Computed values

| Crystal | Symmetry | Functional | Hole mass (harmonic mean over directions) [m_e] | Shear modulus (Hill average) [GPa] | Young's modulus (Hill average) [GPa] | Highest zone-centre vibration of the computed cell [cm⁻¹] | Poisson's ratio (Hill average) | Longitudinal speed of sound in a polycrystal [km/s] |
|---|---|---|---|---|---|---|---|---|
| orthorhombic AsCa2CdP | Cmc21 | PBEsol | 0.329 | 31.59 | 78.59 | 286.5 | 0.244 | 4.746 |